Calculated properties

- Cl$_{2}$IRbSn (P2$_{1}$/m, #11): HSE12 computed smallest valence-to-conduction band gap at the same k-point 2.885 eV
- SSeSn (C2/m, #12): HSE06+D3 computed smallest valence-to-conduction band gap at the same k-point 1.760 eV, hole effective mass (harmonic mean over directions) 0.476 m_e
- Lu$_{2}$O$_{3}$(0001) slab (R-3c, #167), 9.8 Å slab: r²SCAN+SOC computed smallest valence-to-conduction band gap at the same k-point 2.121 eV [experiment: bulk Lu2O3 (cubic, Ia-3): band gap 5.8 eV]
- N$_{3}$WY(010) slab (Ama2, #40), 7.2 Å slab: PBEsol computed smallest valence-to-conduction band gap at the same k-point 1.916 eV
- Ba$_{4}$Br$_{5}$Sb (C2/m, #12): HSE06 computed smallest valence-to-conduction band gap at the same k-point 2.354 eV
- CaSiZn(11-20) slab (P6$_{3}$/mmc, #194), 8.4 Å slab: HSE06 computed smallest valence-to-conduction band gap at the same k-point 0.905 eV
- CdSTe$_{2}$Zn$_{2}$ (I-4m2, #119): HISS computed smallest valence-to-conduction band gap at the same k-point 2.081 eV
- Cl$_{6}$InRbSn(11-20) slab (P312, #149), 3.5 Å slab: MS1 computed smallest valence-to-conduction band gap at the same k-point 3.203 eV